* zinc-blende GaP [F-43m], Ge on P's site, charge -1: r²SCAN distance from Ge to Ga (the 4 nearest Ga) 2.37 Å, stretching force constant between Ge and Ga (the 4 nearest Ga) 8.4 eV/Å²